We ran PBEsol on HSE06 geometries on a Vac_Zn center in zinc oxide (charge +1, spin 3/2, about C3v symmetry, nucleus: Zn with 4 O at 1.96 to 1.98 Å, 3.58 Å from the atom with the most spin, mean of 3 alike) (remark: the isotropic part lacks core polarization) and found that its isotropic ⁶⁷Zn hyperfine coupling a is -1.47 MHz and its axial ⁶⁷Zn hyperfine coupling b (A∥ = a + 2b) is 0.10 MHz.